Simulation summary

formula & space group & system & theory & result \\
\hline
V$_{2}$WMoS$_{8}$ & P$\bar{6}$m2, #187 & - & DFT-LDA & density of states within about 0.4 eV of the Fermi energy 0.399 states/eV per atom; largest on-site spin moment 0.001 μ_B \\
MnFeNi$_{6}$ & Fm$\bar{3}$m, #225 & - & MEAM (force field) & longitudinal wave velocity of the polycrystalline aggregate 5.716 km s⁻¹; transverse acoustic velocity v$_{T}$ in polycrystalline form 2.970 km s⁻¹; Debye characteristic temperature from elastic data 441.4 K \\
Sn$_{2}$GeSiO$_{8}$ & C2, #5 & - & GGA-PBE & E$_{f}$ -1.76 eV per atom \\
FeCoPtNi & Pmmm, #47 & biaxial ε$_{∥}$ = +2%, (001) plane & PET-OMat-S (machine-learned potential) & mean atomic volume 12.6 Å^3/atom \\